Computed values

crystal & symmetry & system & method & electronic density of states near the Fermi level (within about 0.2 eV) [states/eV per atom] & spin polarization ratio near the Fermi energy [%] & maximum local spin moment [μ_B] \\
\hline
VMoS$_{2}$Te$_{2}$ & R3m & keeping the WMoS$_{2}$Te$_{2}$ lattice & rev-vdW-DF2 & 0.316 & -62.61 & 0.671 \\